Task: estimate the first-order quasi-harmonic phonons in HSE06 (with r2SCAN's k-mesh correction) result for orthorhombic LaSi3N5 (P2_12_12_1).
Answer: vibrationally corrected HSE06 volume V at room temperature 11.91 Å3/atom and fraction of the positive contribution to thermal expansion canceled by modes with negative Grüneisen parameters at room temperature (HSE06) 0.00 %